Computed values

crystal; symmetry; case; functional; result
LiCu2TaSe4; P-42m; temperature: 300; Boltzmann equation in PET-MAD, on a structure that the potential relaxed and DFT didn't; "mean LTC at 300 K (phonon Boltzmann equation, machine-learned force field) 4.87 W/(m K); BTE-calculated κ_latt in the direction of easiest heat flow at 300 K (ML interatomic potential) 6.02 W/(m K); lattice thermal conductivity along the least conductive direction at 300 K (BTE, machine-learned potential) 2.57 W/(m K); lattice thermal conductivity anisotropy ratio κ_max/κ_min at 300 K (BTE, machine-learned potential) 2.34; κL,avg (300 K, isotopically pure, BTE, MLIP) 4.93 W/(m K); mean relative phonon linewidth at 300 K (BTE, machine-learning potential) 2.5 %"
monoclinic RbYBeF₆; P2₁/m; -; DFT-r2SCAN; cell volume per atom 14 Å3/atom
tetragonal Zr₂RhIrBi₂; P4̄m2; -; r²SCAN+D4; "density 11.29 g/cm³; formation energy with respect to competing phases 0 meV atom⁻¹"
cubic CsPbF₃; -; -; r²SCAN+rVV10; formation energy -2.7 eV per atom
monoclinic InAlTe₃; Cc; -; DFT-r2SCAN; ε(0) 11
monoclinic CaSc₂S₄; C2/m; -; r²SCAN, from the elastic constants; "vL (polycrystal) 5.84 km/s; polycrystalline transverse sound velocity 3.46 km/s; Debye characteristic temperature from elastic data 396 K"
tetragonal Be₂ZrF₈; P4̄2m; -; DFT-r2SCAN; cell volume per atom 12 Å3/atom
monoclinic Ba₂YTiO₅(OH); Cm; -; DFT-r2SCAN; "density 5.60 g/cm³; formation energy with respect to competing phases 46 meV atom⁻¹; E_coh 6.03 eV per atom"
Li4(OH)2Se; C2/m; -; r²SCAN+D4; electron band mass 0.50 mₑ
LiPb2InS4; C2/m; -; r²SCAN+rVV10; "density 6.10 g/cm³; formation energy with respect to competing phases 52 meV atom⁻¹; E_coh 3.69 eV per atom"
rhombohedral CePtN; R3̄m; -; DFT-r2SCAN; formation energy -1.0 eV per atom
hexagonal Zr₆CoIn₂; P6̄2m; -; DFT-r2SCAN; formation energy -0.3 eV per atom
rhombohedral K₃RhH₆F₁₂; R3̄; -; r²SCAN+rVV10; "density 2.86 g/cm³; formation energy with respect to competing phases 12 meV atom⁻¹; E_coh 3.66 eV per atom"
Li2IrPt; P-6m2; -; phonons alone in PBEsol, at 300 K; electron MFP at 300 K 14.4 nm
cubic Cs₂KSb; F4̄3m; carriers: electrons; a model fitted to full electron-phonon transport (PBEsol, on bands fitted to HSE06's); peak directionally averaged thermoelectric power factor for electrons, predicted by a model fit to full matrix elements 4.2 μW/(cm K²)
orthorhombic NbWB₂; Amm2; -; PBEsol, quasi-harmonic to first order; "αL (directional mean, 300 K, PBEsol) 5.2 ×10⁻⁶ K⁻¹; linear thermal expansivity α averaged from 300 K to 1000 K using the PBEsol functional 6.4 ×10⁻⁶ K⁻¹; PBEsol Grüneisen parameter γ at 300 K 1.68"